Simulation summary

Formula, Symmetry, Functional, Remark, Result
cubic NaCl (110)/cubic CeO2 (110) interface, -, r2SCAN+rVV10, -, separation work 0.969 J/m^2; shortest nearest-neighbour distance across the interface 2.36 Å; interface dipole 1.86 eV
Heusler Co2FeGa (111) on α-GaGeTe (0001), -, r2SCAN+rVV10 with HSE06 band edges, this method failed a lab check: a barrier's change between two metals on one substrate, electron Schottky barrier 0.253 eV; hole Schottky barrier 0.551 eV
CaI2 on SnSe2, -, r2SCAN+rVV10, -, areal binding energy 9.44 meV/Å^2; vertical distance between the layers 3.70 Å; interface dipole -0.0710 eV
ZrCaSb, P4/nmm, r2SCAN, -, ΔH_f -0.9 eV atom⁻¹
aragonite-type NdBO3 (011)/hexagonal MoSe2 (0001) interface, -, r2SCAN+rVV10, -, separation work 0.449 J/m^2; shortest nearest-neighbour distance across the interface 3.19 Å; interface dipole -0.224 eV
"hexagonal AlN (11-20)/rhombohedral Al2O3 (01-12) interface, coincidence cell 2", -, r2SCAN+rVV10, -, separation work 3.71 J/m^2; shortest nearest-neighbour distance across the interface 1.80 Å; interface dipole -0.197 eV
K (110)–W-terminated WC (0001) interface, -, r2SCAN+rVV10, -, ideal work of separation (W_sep) 1.23 J/m^2; work of adhesion W_ad (at most 2γ_metal) 0.265 J/m^2; contact angle θ 0 °; interface distance d_int 3.18 Å
"hexagonal Ta5N6 (0001)/fcc Cu (111) interface, coincidence cell 3", -, r2SCAN+rVV10, -, separation work 2.64 J/m^2; shortest nearest-neighbour distance across the interface 2.52 Å; Φ(film) − Φ(substrate) -0.977 eV
cubic LaPd3 (110)/rhombohedral LaSb5O12 (10-14) interface, -, r2SCAN+rVV10, -, shortest nearest-neighbour distance across the interface 2.12 Å
In0.1875Al0.3125Ga0.5As/In0.5625Ga0.4375As0.0625P0.9375 on Al0.75Ga0.25As(001), -, HSE06 + spin-orbit coupling, -, conduction band lineup (second layer measured from the first layer) -0.0887 eV; valence band lineup (first layer measured from the second layer) 0.308 eV; theoretical bandgap of the first layer 1.54 eV; theoretical bandgap of the second layer 1.76 eV
tetragonal BaTe3 (001)/cubic BaSnO3 (100) interface, -, r2SCAN+rVV10, -, separation work 0.358 J/m^2; shortest nearest-neighbour distance across the interface 2.62 Å; interface dipole -0.109 eV
R-3m RbLuSe2(0001) on R-3c Al2O3(0001), -, r2SCAN+rVV10 with HSE06 band edges, -, valence band lineup (film measured from the substrate) 4.64 eV; conduction band lineup (film measured from the substrate) -0.905 eV
tetragonal Ba4As2O (001)/rhombohedral Ge4As2Te7 (0001), -, r2SCAN+rVV10 with HSE06 band edges, -, valence band lineup (film measured from the substrate) 0.659 eV; conduction band lineup (film measured from the substrate) 1.63 eV
I4/mmm Ca2ZnN2(001) on Pnnm CaBr2(100), -, r2SCAN+rVV10, -, separation work 0.208 J/m^2; shortest nearest-neighbour distance across the interface 3.11 Å; interface dipole -0.966 eV
NiGa/GaAs (001) interface, -, r2SCAN with HSE06 band edges, this method failed a lab check: a barrier's change between two contacts on one III–V crystal; this method failed a lab check: a barrier's change between two nitrides or other such compounds on Si or Ge, electron Schottky barrier 0.665 eV; hole Schottky barrier 0.560 eV
trigonal Ta2C (10-10)/monoclinic B4C (010) interface, -, r2SCAN+rVV10, -, shortest nearest-neighbour distance across the interface 2.15 Å; interface dipole -0.471 eV